formula & space group & system & theory & remark & result & expt. \\
\hline
triclinic Fe(C4H4N8)(SCN)2·2H2O & P-1 & 57Fe Mössbauer parameters & r²SCAN+rVV10 & - & isomer shift against α-iron (Fe) 0.43 mm/s; quadrupole splitting (Fe) 0.96 mm/s; field gradient Vzz (Fe) 5.76 ×10²¹ V/m²; field gradient's asymmetry (Fe) 0.14 & - \\
orthorhombic CdSnSCl2 & Cmcm & - & HSE06 & - & computed least direct gap 3.35 eV; computed band gap with spin-orbit coupling 3.28 eV; computed least direct gap with spin-orbit coupling 3.32 eV & CdSnSCl2 (orthorhombic): band gap 2.87 eV \\
tetragonal CrTiVO6 & P42nm & - & r²SCAN+U & - & magnetisation 0.39 T & - \\
rhombohedral K3BN2 & R-3c & - & r2SCAN & - & electron mass (in the ab plane) 0.46 m_e; electron mass (along c) 0.52 m_e & - \\
rhombohedral Mg6In12Sn & R-3m & - & r2SCAN & - & mean Bader charge (Mg) 1.41 e; mean Bader charge (In) -0.56 e; mean Bader charge (Sn) -1.73 e & - \\
Mg2HfPd8 & C2/m & - & r2SCAN & - & interband ε2 (3 eV) 15; interband ε2 (5 eV) 6.2 & - \\
tetragonal LaRuPF & P4/nmm & - & r2SCAN & - & electrons per atom (filled shells, La 5d) 1.6; band centre from the Fermi level (filled shells, La 5d) -3.93 eV; electrons per atom (filled shells, La 4f) 0.2; band centre from the Fermi level (filled shells, La 4f) -2.82 eV; electrons per atom (filled shells, Ru 4d) 7.4; band centre from the Fermi level (filled shells, Ru 4d) -3.08 eV & - \\
orthorhombic RbLiTb2S4 & Cmcm & - & r²SCAN shifted to the HSE06 gap & - & refractive index at long wavelengths 2.23; electronic permittivity 4.96; refractive index at 589 nm 2.34; birefringence at long wavelengths 0.051; birefringence at 589 nm 0.068; Abbe number 14 & - \\
trigonal FeCo3Ga2 & P-3m1 & - & r2SCAN & - & largest spin moment within a sphere 2.99 μB & - \\
orthorhombic Rb2AgSnBr5 & Cmc21 & - & r²SCAN+rVV10 shifted to the HSE06 gap & - & refractive index at long wavelengths 2.00; electronic permittivity 3.99; refractive index at 589 nm 2.09; birefringence at long wavelengths 0.061; birefringence at 589 nm 0.087; Abbe number 14 & - \\
monoclinic FeAlBr6 & Cm & - & HSE06 & - & computed least direct gap 2.80 eV & - \\
triclinic La3CrTi3O12 & P1 & - & r²SCAN+U & - & Neel temperature 21 K; mean field temperature 34 K; Curie Weiss temperature -36 K; magnon bandwidth 6.0 meV; fastest magnon speed 3.8 km/s; slowest magnon speed 1.9 km/s & - \\
orthorhombic CoFeTa4O12 & Cmmm & - & HSE06 & - & computed band gap 2.58 eV & - \\
monoclinic Rb3La2NpTe6 & C2/m & - & r²SCAN+rVV10 & - & volume 39.9 Å³ per atom & - \\
hexagonal LaRh3Cu2 & P6/mmm & - & r2SCAN & metallic, and in good metals electrons carry most of the heat & bulk over shear modulus 2.52; longitudinal sound speed 4.95 km/s; transverse sound speed 2.53 km/s; mean sound speed 2.83 km/s; Debye temperature 331 K; minimum lattice thermal conductivity 0.86 W/(m K) & - \\
cubic Li2MgIn & Fm-3m & - & r2SCAN & - & states at the Fermi level 0.29 per eV per atom & - \\
orthorhombic Ba3LaSe4 & Cmmm & - & r²SCAN+rVV10 & - & unscreened plasma energy of free electrons 2.92 eV; least unscreened plasma energy over polarisations 2.78 eV; lowest plasmon 1.21 eV; interband onset 0.57 eV; width of clear window above plasmon 0.03 eV; sunlight absorbed by an opaque piece 76 % & - \\
La3IrSn3 & C2/m & - & r2SCAN & - & electrons per atom (filled shells, La 5d) 2.1; band centre from the Fermi level (filled shells, La 5d) -1.90 eV; electrons per atom (filled shells, La 4f) 0.1; band centre from the Fermi level (filled shells, La 4f) -1.47 eV; electrons per atom (filled shells, Ir 5d) 8.1; band centre from the Fermi level (filled shells, Ir 5d) -2.30 eV & - \\
Hf2ZrMn9 & R-3m & - & r2SCAN & - & states at Fermi level with spin-orbit coupling 0.64 per eV per atom; cohesive energy with spin-orbit coupling 3.98 eV/atom & - \\
triclinic C2H8Ag2ClN5O3S2 & P-1 & - & r²SCAN+rVV10 & - & electron density of states mass 12 m_e; effective density of conduction states at 300 K 1e+21 per cm³; distance to the next conduction band 0.05 eV; hole mass 3.4 m_e; hole density of states mass 3.6 m_e; effective density of valence states at 300 K 1.7e+20 per cm³ & - \\
Ba2PtAu3In4 & P-4m2 & - & r2SCAN & - & density 9.72 g/cm³ & - \\
tetragonal CdPa2NpO8 & I-4m2 & - & r²SCAN shifted to the HSE06 gap & - & refractive index at long wavelengths 2.18; electronic permittivity 4.74; refractive index at 589 nm 2.23; birefringence at long wavelengths 0.003; birefringence at 589 nm 0.003; Abbe number 30 & - \\
Sc5Bi3N & P63/mcm & - & r2SCAN & - & elastic constant (C11) 109 GPa; elastic constant (C12) 48.5 GPa; elastic constant (C13) 43.8 GPa; elastic constant (C33) 156 GPa; elastic constant (C44) 41.6 GPa & - \\
SrRhAl2 & Cmcm & - & r2SCAN & - & elastic constant (C44) 29.5 GPa; elastic constant (C55) 60.0 GPa; elastic constant (C66) 23.5 GPa & - \\